Simulation summary

We ran r²SCAN+rVV10+SOC on VWMo2Si8 [#35] and found that its ΔH_f is -0.43 eV atom⁻¹.
We ran PET-OMat-S (machine-learned potential) on TaNi5 [#12] and found that its ΔH_f is -0.23 eV atom⁻¹.
When BaSiS3 [#12] is calculated with HSE, the ΔH_f is -1.47 eV atom⁻¹.
We ran r²SCAN+rVV10 on a sheet of V3CrSe8 [#166] (1-layer-thick film) and found that its ΔH_f is -0.71 eV atom⁻¹.
We ran GGA-PBEsol on ordered Cs0.5Rb1.5TlCl5 [#25] and found that its ΔH_f is -1.39 eV atom⁻¹.
We ran PET-OMat-S (machine-learned potential) on HfNb2Te6 [C2/m] (remark: doubtful: it includes the strain energy of another functional's geometry) and found that its ΔH_f is -0.55 eV atom⁻¹.
We ran DFT-LDA on Bi2S2Se [R-3m] and found that its ΔH_f is -0.40 eV atom⁻¹.
When Ti6Mo2Al3Co [#65] is calculated with r²SCAN, the ΔH_f is -0.38 eV atom⁻¹.